First-principles data

compound, space group, case, method, remark, result
BaAg5, P6/mmm, "(0001) plane strained biaxially by +1.6%, remaining dimensions unchanged", DFT-PBEsol, -, mean distance to the closest neighbouring atom 2.924 Å; shortest Ba–neighbor distance in the first coordination shell 3.363 Å; maximum distance from Ba to its first-shell neighbors 3.701 Å
ordered Mo0.25W0.75S2, R3m, "(0001) plane strained biaxially by -2.25%, remaining dimensions unchanged", PBE+D3(BJ), -, mean distance to the closest neighbouring atom 2.390 Å; shortest S–neighbor distance in the first coordination shell 2.388 Å; maximum distance from S to its first-shell neighbors 2.395 Å
HfPtSi2, Pmn21, "(100) plane strained biaxially by +3%, remaining dimensions unchanged", DFT-PBE, -, mean distance to the closest neighbouring atom 2.569 Å; shortest Si–neighbor distance in the first coordination shell 2.494 Å; maximum distance from Si to its first-shell neighbors 3.297 Å
TiSnNbS6, P3m1, "ε = +2% along [11-20], all other strain components zero", PBE+D3(BJ), -, mean distance to the closest neighbouring atom 2.483 Å; shortest Sn–neighbor distance in the first coordination shell 2.525 Å; maximum distance from Sn to its first-shell neighbors 2.544 Å
YSc2GaN4, Cm, cell parameters taken from YSc2InN4, DFT-PBEsol, -, mean distance to the closest neighbouring atom 2.237 Å; average distance from the Ga site to its 6 nearest neighbors 2.255 Å
NbSSe, -, "sheet, +3% equibiaxial in-plane strain", DFT-PBEsol, -, mean distance to the closest neighbouring atom 2.522 Å; thickness t measured between outermost atomic centres 3.153 Å; shortest Nb–neighbor distance in the first coordination shell 2.472 Å; maximum distance from Nb to its first-shell neighbors 2.621 Å
ZrTaAlC, P-3m1, on the lattice of TiTaAlC, DFT-PBEsol, -, mean distance to the closest neighbouring atom 2.314 Å; average distance from the Zr site to its 3 nearest neighbors 2.190 Å
ordered In0.5Ga0.125Al0.375N, Cm, "(001) plane strained biaxially by +1%, remaining dimensions unchanged", DFT-PBE, -, mean distance to the closest neighbouring atom 1.998 Å; shortest Ga–neighbor distance in the first coordination shell 1.991 Å; maximum distance from Ga to its first-shell neighbors 2.126 Å
HfSSe, -, sheet, DFT-PBEsol, -, mean distance to the closest neighbouring atom 2.590 Å; thickness t measured between outermost atomic centres 3.368 Å; a-axis lattice constant 3.554 Å; b 6.148 Å; average distance from the Hf site to its 6 nearest neighbors 2.613 Å
Nb2SnMoS8, -, sheet, DFT-PBE, -, mean distance to the closest neighbouring atom 2.461 Å; thickness t measured between outermost atomic centres 3.188 Å; a-axis lattice constant 6.984 Å; b 11.45 Å; average distance from the Sn site to its 6 nearest neighbors 2.621 Å
chalcopyrite zinc germanium diarsenide, I-42d, cell parameters taken from ZnSiAs2, DFT-PBEsol, -, mean distance to the closest neighbouring atom 2.401 Å; average distance from the Ge site to its 4 nearest neighbors 2.410 Å
PbSi3C3Sn, P3m1, under uniaxial strain of +3% in the [11-20] direction, rev-vdW-DF2, -, mean distance to the closest neighbouring atom 2.067 Å; shortest C–neighbor distance in the first coordination shell 1.907 Å; maximum distance from C to its first-shell neighbors 2.196 Å
zinc-blende cadmium(II) telluride, F-43m, "ε = +3.6% along [001], all other strain components zero", DFT-PBEsol, -, mean distance to the closest neighbouring atom 2.836 Å; shortest Te–neighbor distance in the first coordination shell 2.836 Å; maximum distance from Te to its first-shell neighbors 2.836 Å
W3MoS2Se6, Pm, "+3% uniaxial strain along [010], other dimensions held", PBE+D3(BJ), -, mean distance to the closest neighbouring atom 2.470 Å; shortest W–neighbor distance in the first coordination shell 2.394 Å; maximum distance from W to its first-shell neighbors 2.553 Å
Fe2PtPd, Pmmm, cell parameters taken from Fe2PtNi, DFT-PBEsol, -, mean distance to the closest neighbouring atom 2.573 Å; average distance from the Pd site to its 12 nearest neighbors 2.581 Å
VMo2CrN4, P-6m2, cell parameters taken from TaMo2CrN4, DFT-PBEsol, doubtful, mean distance to the closest neighbouring atom 2.108 Å; average distance from the V site to its 6 nearest neighbors 2.090 Å
NbAsBr, P3m1, cell parameters taken from NbPBr, PBE+D3(BJ), -, mean distance to the closest neighbouring atom 2.599 Å; average distance from the As site to its 3 nearest neighbors 2.563 Å
Tl3AsSe3 (thallium arsenic selenide), R3m, +1.5% [1-100]/[11-20] shear strain, DFT-PBEsol, -, mean distance to the closest neighbouring atom 2.708 Å; shortest As–neighbor distance in the first coordination shell 2.415 Å; maximum distance from As to its first-shell neighbors 2.417 Å
TiSSe, -, "sheet, cell parameters taken from MoSSe", DFT-PBEsol, -, mean distance to the closest neighbouring atom 2.423 Å; thickness t measured between outermost atomic centres 3.218 Å; average distance from the Ti site to its 6 nearest neighbors 2.453 Å
GaAlNP, P3m1, "ε = +2.4% along [11-20], all other strain components zero", DFT-PBEsol, -, mean distance to the closest neighbouring atom 2.039 Å; shortest Ga–neighbor distance in the first coordination shell 2.094 Å; maximum distance from Ga to its first-shell neighbors 2.350 Å
SnPtS2Te2, -, sheet, DFT-PBE, -, mean distance to the closest neighbouring atom 2.565 Å; thickness t measured between outermost atomic centres 3.099 Å; a-axis lattice constant 3.856 Å; b 6.625 Å; average distance from the Sn site to its 6 nearest neighbors 2.772 Å
rutile tantalum(IV) oxide, -, "(001) plane strained biaxially by +1%, remaining dimensions unchanged", DFT-r2SCAN, -, mean distance to the closest neighbouring atom 2.020 Å; shortest O–neighbor distance in the first coordination shell 2.020 Å; maximum distance from O to its first-shell neighbors 2.093 Å
CePbAl2O6, R32, "(0001) plane strained biaxially by -3.6%, remaining dimensions unchanged", DFT-PBE, -, mean distance to the closest neighbouring atom 1.968 Å; shortest Ce–neighbor distance in the first coordination shell 2.265 Å; maximum distance from Ce to its first-shell neighbors 2.265 Å
WHf3Se5Te3, P3m1, cell parameters taken from WMo3Se5Te3, rVV10, -, mean distance to the closest neighbouring atom 2.715 Å; average distance from the Hf site to its 6 nearest neighbors 2.745 Å